First-principles data

formula	system	method	remark	isotropic ¹³C hyperfine coupling constant [MHz]	b(¹³C) (where A∥ = a + 2b) [MHz]	N↑ − N↓ in the atom's Voronoi cell [electrons]
4H-SiC	H_i-As_Si complex, 4H polytype, charge +1, spin 1/2, on the quasi-cubic site of Si, about Cs symmetry, nucleus: C with 3 Si at 1.89 to 1.91 Å and 1 As at 1.92 Å, 1.92 Å from the atom with the most spin, mean of 2 alike	DD-PBE0 on HSE06 geometries	this charge is never the stable one	14.6	6.19	0.059